Hg4ZnTe5 in Cm, neutral Te vacancy (site 2 of 5), 30-atom cell | rSCAN | calculated E_gap (HOMO-LUMO) 0.000 eV
ordered In0.8Ga0.2As0.8Sb0.2 in Cm, neutral As monovacancy (site 3 of 4), 30-atom cell | DFT-PBEsol | calculated E_gap (HOMO-LUMO) 0.000 eV
In3Ga2As5 in Cm, neutral In vacancy (site 2 of 3), 30-atom cell | DFT-r2SCAN | calculated E_gap (HOMO-LUMO) 0.000 eV
B1 NaF, Hg dopant on a Na site, 1 in 16 | HSE06@PBE | calculated E_gap (HOMO-LUMO) 1.128 eV | net spin magnetic moment per cell 1 μB | max. atomic spin moment ms 0.353 μB
ZnGeN2 in R3m, C dopant on a N site (next to 1 Ge and 3 Zn), under -0.8% of biaxial strain in the (0001) plane (on the ordered crystal's own axes), 1 in 14 | DFT-PBEsol (remark: doubtful: the moment doesn't fit the electron count, so bands are partly filled on this k-mesh) | calculated E_gap (HOMO-LUMO) 0.000 eV
InGaAlP3 in Cm, neutral In-on-P antisite (next to 2 Al, 1 Ga and 1 In), under +1.6% of biaxial strain in the (100) plane (on the ordered crystal's own axes), 36-atom cell | DFT-HSE06 | calculated E_gap (HOMO-LUMO) 0.000 eV | max. atomic spin moment ms 0.353 μB
PbSn4Se5 in I4/mmm, Cl dopant on a Se site (next to 4 Pb and 2 Sn), 20% Cl | DFT (LDA) | calculated E_gap (HOMO-LUMO) 0.000 eV
ordered InP0.25As0.75 in Pmm2, under +3.6% of biaxial strain in the (001) plane | DFT-PBEsol (remark: doubtful: the k-points may have missed a band edge, or a crossing of bands) | calculated E_gap (HOMO-LUMO) 0.052 eV
Si7Ge6Sn in Cm | GFN1-xTB (tight binding) | calculated E_gap (HOMO-LUMO) 0.036 eV
K2PdBr4 in P4/mmm, Sb dopant on a Pd site, 12.5% Sb | HSE03 | calculated E_gap (HOMO-LUMO) 1.107 eV | net spin magnetic moment per cell 1 μB | max. atomic spin moment ms 0.606 μB
BiTe in P-3m1, Pb substituting for Bi (site 1 of 3), 1 in 18 | PBE+D3(BJ) | calculated E_gap (HOMO-LUMO) 0.000 eV
In4GaAlN6 in P3m1, Sn substituting for In (site 1 of 4), 25% Sn | r2SCAN+rVV10 | calculated E_gap (HOMO-LUMO) 0.000 eV